(110) facet of α-PdCl2, top Pd atom (originally bonded to 4 Cl), 1.55 nm² surface cell by r2SCAN+rVV10 => net Bader charge on the Pd atom 0.69 e, d_min(Pd–surface) 2.31 Å
cubic diamond (carbon), interstitial Pd atom (Pd_i) by r2SCAN => QTAIM charge of the Pd atom with the defect in the 0 charge state 0.59 e, QTAIM charge of the Pd atom with the defect in the -1 charge state 0.57 e
molybdenite (molybdenum disulfide) [P6_3/mmc], interstitial Pd atom (Pd_i) by r2SCAN+rVV10 => QTAIM charge of the Pd atom with the defect in the 0 charge state 0.20 e
ordered Ge0.25Si0.75 [P-4m2], interstitial Pd atom (Pd_i), alloy with an ordered atomic arrangement by r2SCAN (remark: may be far off, from a poor partition) => QTAIM charge of the Pd atom with the defect in the 0 charge state -0.39 e